We ran r²SCAN+rVV10 on Bi2IrO5 (bismuth iridium oxide) (No. 1) and found that its formation energy is -1.2 eV per atom.